Calculations on the reaction Mo(cht)(CO)3 → Mo(cht)(CO)2* + CO (Mo(cht)(CO)3 = tricarbonyl(cycloheptatriene)molybdenum) at a full inhibitor layer of butylphosphonic acid (bound by BuPO3H2 + OH* → PC4H10O3* + H2O; 3.4 per nm²) on amorphous SiO₂ surface bearing 4.1 OH groups per nm² (slab cell with a surface area of 1.45 nm²) with optB88-vdW//r²SCAN+rVV10 (remark: not checked against measurements; from a constrained structure, not a true saddle; one patch of a glass that a learned potential made; the slab has a lower form) yield a transition-state energy (relative to the separated reactants) of 2.97 eV, an activation barrier (from the adsorbed state) of 3.94 eV and a shift of the transition-state energy by the inhibitor (inhibited less uninhibited surface, each at its best site) of 2.55 eV.
With rev-vdW-DF2//r²SCAN+rVV10, we obtain for the reaction [C2H3O2]* + HfCp2Cl2 → Cl* + [C2H3O2]Hf(C5H5)2Cl* (HfCp2Cl2 = dichlorobis(cyclopentadienyl)hafnium) at a full inhibitor layer of acetic acid (bound by AcOH → C2H3O2* + ½ H2; 7.4 per nm²) on clean W(110) surface (slab cell with a surface area of 1.48 nm²) (remark: not checked against measurements; from a constrained structure, not a true saddle) a transition-state energy (relative to the separated reactants) of 5.17 eV and an activation barrier (from the adsorbed state) of 5.63 eV.
Calculations on the reaction [C5H14NSi]* + SiH(NMe2)3 → NMe2* + [C5H14NSi]SiH(NMe2)2* (SiH(NMe2)3 = tris(dimethylamino)silane) at a full inhibitor layer of (dimethylamino)trimethylsilane (bound by SiMe3(NMe2) → SiC5H14N* + ½ H2; 1.9 per nm²) on clean Ru(0001) surface (slab cell with a surface area of 1.57 nm²) with r²SCAN+rVV10 (remark: not checked against measurements; from a constrained structure, not a true saddle) yield a transition-state energy (relative to the separated reactants) of 3.73 eV and an activation barrier (from the adsorbed state) of 4.31 eV.
Calculations on the reaction N-H* + Hf(NMe2)4 → N-Hf(NMe2)3* + HNMe2 (Hf(NMe2)4 = tetrakis(dimethylamido)hafnium) at a full inhibitor layer of acetylacetone (enol) (bound by Hacac + NH2* → C5H7O2* + NH3; 3.4 per nm²) on a-Si₃N₄ with 4.3 NH₂/nm² and 4.3 NH/nm² (slab cell with a surface area of 1.16 nm²) with r²SCAN+rVV10 (remark: not checked against measurements; from a constrained structure, not a true saddle; its edge-sharing tetrahedra may be unusually reactive; one patch of a glass that a learned potential made; the slab has a lower form) yield a transition-state energy (relative to the separated reactants) of 4.83 eV, an activation barrier (from the adsorbed state) of 5.86 eV and a shift of the transition-state energy by the inhibitor (inhibited less uninhibited surface, each at its best site) of 5.74 eV.
Calculations on the reaction O-H* + HfI4 → O-HfI3* + HI at a full inhibitor layer of trimethoxy(propyl)silane (bound by Si(nPr)(OMe)3 + H* → SiC5H13O2* + CH4O; 2.5 per nm²), less one molecule per cell, on amorphous HfO2 with 6.7 OH per nm² (1.19 nm² cell) with r²SCAN+rVV10 (remark: not checked against measurements; from a constrained structure, not a true saddle; one patch of a glass that a learned potential made; the constraint may raise the top; the true top may be higher) yield a transition-state energy (relative to the separated reactants) of -0.20 eV, an activation barrier (from the adsorbed state) of 1.18 eV and a shift of the transition-state energy by the inhibitor (inhibited less uninhibited surface, each at its best site) of 1.94 eV.
Calculations on the reaction HfCp(NMe2)3 → C11H22HfN3* + H* (by C-H scission; HfCp(NMe2)3 = (cyclopentadienyl)tris(dimethylamido)hafnium) at a full inhibitor layer of pyrrole (bound by pyrrole → C4H4N* + ½ H2; 4.0 per nm²), less one molecule per cell, on clean Cu(111) surface (slab cell with a surface area of 1.48 nm²) with optB88-vdW//r²SCAN+rVV10 (remark: not checked against measurements) yield a transition-state energy (relative to the separated reactants) of -0.60 eV, an activation barrier (from the adsorbed state) of 0.70 eV and a shift of the transition-state energy by the inhibitor (inhibited less uninhibited surface, each at its best site) of -0.07 eV.
With rev-vdW-DF2//r²SCAN+rVV10, we obtain for the reaction O-H* + SiHCl3 → O-SiHCl2* + HCl on amorphous Al2O3 with 7.2 OH per nm² (1.11 nm² cell) (remark: r2SCAN+rVV10 missed its lab check on barriers; one patch of a glass that a learned potential made; other bonds change too; the slab has a lower form) a transition-state energy (relative to the separated reactants) of -0.69 eV.